First-principles data

crystal; space group; system; method; remark; result
Li9V5Si2O16; P-1; neutral oxygen vacancy; r²SCAN+U; -; ΔM_tot per vacancy 0.00 μ_B
La3InTe6; Pnnm; -; r2SCAN meta-GGA; -; "shear elastic modulus 23 GPa; modulus of elasticity 60 GPa"
Ga2MoO6; P42/mnm; interstitial Mg; r2SCAN meta-GGA; -; total magnetic moment of the cell with one extra Mg atom relative to the pristine cell 0.00 μ_B
BaNi2Sn2; P4/nmm; -; r2SCAN meta-GGA; -; "ρ_calc 7.37 g/cm³; formation energy ΔEcp relative to the most competing phases 86 meV/atom; E_coh 3.90 eV/atom; density of states at the Fermi level 0.67 per eV per atom"
Cs2HfO3; Cmcm; -; HSE06 hybrid DFT; -; calculated VBM–CBM gap 5.54 eV
Ba3ZnO4; Pnma; -; r2SCAN meta-GGA; -; volume 19.7 Å^3/atom
Y3AcBi8Ta4O28; P2/m; -; r²SCANh; -; E_f -2.44 eV/atom
Nd5As2O10Cl (001); C2/m; -; r²SCAN+rVV10; 4f levels left out; "EA (semi-local DFT) 2.15 eV; semilocal IP 5.74 eV"